Computed values

We ran r2SCAN meta-GGA on Ta3NbC2N2 (P-6m2) and found that its density of states within about 0.2 eV of the Fermi energy is 0.504 states/eV per atom.
When P3Tc2 (No. 12) is calculated with r2SCAN+SOC, the density of states within about 0.2 eV of the Fermi energy is 0.261 states/eV per atom.
We ran HISS on a (110)-oriented film of Pd2TiZr (about 13 Å thick (on the ordered crystal's own axes), with Ni for the outermost Pd) and found that its density of states within about 0.2 eV of the Fermi energy is 0.631 states/eV per atom.
When Nb4Pt (No. 69) is calculated with HSE06 hybrid DFT, the density of states within about 0.2 eV of the Fermi energy is 0.915 states/eV per atom.
When an In2SnSrZn(100) slab (No. 107) (4.7 Å film) is calculated with HSE12s (remark: doubtful), the density of states within about 0.2 eV of the Fermi energy is 0.528 states/eV per atom.
We ran r2SCAN+rVV10 on the (100) surface of BaRuP (P4/nmm) (6.0 Å film) and found that its density of states within about 0.2 eV of the Fermi energy is 0.749 states/eV per atom.
We ran v2-sregTM on rock salt AsIn and found that its density of states within about 0.2 eV of the Fermi energy is 0.568 states/eV per atom and its average vF is 7.666 10⁵ m/s.
We ran r2SCAN meta-GGA on an Ag5Au6Ge(010) slab (No. 12) (8.6 Å film) and found that its density of states within about 0.2 eV of the Fermi energy is 0.344 states/eV per atom.
We ran r2SCAN+D3(BJ)-ATM on a LaO(110) slab (No. 217) (10.5 Å film) and found that its density of states within about 0.2 eV of the Fermi energy is 0.661 states/eV per atom.
When a (001) film of Hf2Zn3 (about 8 Å thick, with In for the outermost Zn) is calculated with HSE06 hybrid DFT, the density of states within about 0.2 eV of the Fermi energy is 0.382 states/eV per atom.
We ran HSEsol on Au4Rh (No. 87) and found that its density of states within about 0.2 eV of the Fermi energy is 0.353 states/eV per atom.
We ran r2SCAN meta-GGA on a B4HfNb2(100) slab (No. 71) (7.9 Å film) and found that its density of states within about 0.2 eV of the Fermi energy is 0.274 states/eV per atom.